First-principles data

With r2SCAN ΔSCF on r2SCAN+rVV10 geometries, we obtain for an F atom (bonded to 3 La of the surface; F-surface La 2.36 to 2.98 Å) of reacted XeF2 (split into Xe (on La) and 2 × F (on La)) on bare hexagonal La$_{2}$O$_{3}$(0001) surface (0.83 nm⁻² coverage) (remark: not checked against measurements; other products may be lower; a little less sure, as it converged slowly) a core-level F 1s binding-energy shift (relative to F bonded to Xe in gaseous XeF2) of -3.14 eV and a final-state (screening) part of the F 1s shift (relative to F bonded to Xe in gaseous XeF2) of -1.10 eV.